r²SCAN predicts that O$_4$SnTe [Pnc2] has an average Bader charge of Sn of 2.57 e, an average Bader charge of Te of 2.47 e and an average Bader charge of O of -1.26 e.